With HISS, we obtain for a (1 0 0)-oriented surface of Ca2HfO4 (space group Pbam) (thickness t = 5.7 Å) a VBM depth below vacuum of 6.49 eV. With r2SCAN meta-GGA, we obtain for a (0 0 1)-oriented surface of celestine (strontium sulphate) (space group Pnma) (thickness t = 3.4 Å) a VBM depth below vacuum of 7.03 eV. Calculations on the (010) surface of Ca2GaGeAs (space group P21/m) (4.1 Å film) with DFT-LDA yield a VBM depth below vacuum of 3.11 eV. Calculations on a (0 0 1)-oriented surface of caesium ozonide (space group P2_1/c) (thickness t = 3.9 Å) with TASK (remark: doubtful: the cells may differ in a second way, such as a distortion that only some of them made, so their differences needn't come from the stated change) yield a VBM depth below vacuum of 3.71 eV.